Q: What does ωB97M-V/C-PCM//B3LYP-D4 give for the aqueous Si(OSiH3)3-GeH3 + HO2⁻ reaction (oxidation at the Si–Ge bond, cluster model of SiGe under native oxide) (3 extra explicit H2O, [etchant] = 1 M, multistep oxidation pathway) (remark: this method missed its lab check; ωB97M-V's barriers for Ge and SiGe are far above those from measured etch rates)?
A: The free energy of activation ΔG_act (25 °C, max. rise from reactants or any prior minimum) is 35.1 kJ mol⁻¹ and the log₁₀(k_TST/s⁻¹) per bond (25 °C, [etchant] = 1 M) is 6.7.